First-principles data

Compound, Functional, Remark, φBn [eV], φBp [eV]
P63/mmc Ti(0001) on Pnma YF3(010), r²SCAN+rVV10 with HSE06 band edges, this method failed a lab check: a barrier's change between two metals on one substrate, 2.96, 7.35
CoSi2/CdZnTe2(110) interface, r²SCAN with HSE06 band edges, this method failed a lab check: a barrier's change between two contacts on one III–V crystal; this method failed a lab check: a barrier's change between two nitrides or other such compounds on Si or Ge, 0.469, 1.01
P63/mmc Dy(10-10) on Fm-3m CaS(100), r²SCAN+rVV10 with HSE06 band edges, this method failed a lab check: a barrier's change between two metals on one substrate; 4f levels left out, 0.246, 3.15
cubic ScAl3(110)/monoclinic ZrS3(001) interface, r²SCAN+rVV10 with HSE06 band edges, this method failed a lab check: a barrier's change between two metals on one substrate, 0.113, 1.85
"P6/mmm YB2(11-20) on R-3c AlF3(11-20), fit 4", r²SCAN+rVV10 with HSE06 band edges, this method failed a lab check: a barrier's change between two metals on one substrate, 2.27, 8.48
hexagonal MoP(10-10)/orthorhombic Ca3GeO(121) interface, r²SCAN+rVV10 with HSE06 band edges, this method failed a lab check: a barrier's change between two metals on one substrate, 0.969, -0.360
P63/mmc Zn(0001) on I-42d AgInTe2(110), r²SCAN+rVV10 with HSE06 band edges, this method failed a lab check: a barrier's change between two metals on one substrate, 0.256, 0.541
cubic Ca(111)/cubic BAs(111)B interface, r²SCAN+rVV10 with HSE06 band edges, this method failed a lab check: a barrier's change between two metals on one substrate, 0.496, 1.26
cubic Pb(110)/orthorhombic BiTaO4(010) interface, r²SCAN+rVV10 with HSE06 band edges, this method failed a lab check: a barrier's change between two metals on one substrate, 1.11, 3.10
hexagonal ZrNi3(10-10)/hexagonal GaN(10-10) interface, r²SCAN+rVV10 with HSE06 band edges, this method failed a lab check: a barrier's change between two metals on one substrate, 1.76, 1.44
I41md NbAs(001) on Pn-3m Ag2O(100), r²SCAN+rVV10 with HSE06 band edges, this method failed a lab check: a barrier's change between two metals on one substrate, -0.0482, 1.08
cubic ZrIr3(110)/cubic Li2AgSb(110) interface, r²SCAN+rVV10 with HSE06 band edges, this method failed a lab check: a barrier's change between two metals on one substrate, 0.892, -0.227